Simulation summary

Compound	System	Functional	Remark	Infrared intensity (per cell, summed over both in-plane directions) [km/mol]
α-cristobalite SiO2(101) with 4.9 single silanols per nm²	band of the Si-H stretch of SiH bonded to two N and O (one mode per cell) at the reacting site after the step Hf-O-H* + SiH(NMe2)3 → Hf-O-SiH(NMe2)2* + HNMe2 (earlier: HfCl4 binds at O-H and loses Cl as HCl, then H2O replaces the grafted group's Cl with OH, releasing HCl (three times)), 1.6 nm² cell	PBEsol	not checked against measurements; the product may have lower forms; rough, from few k-points	42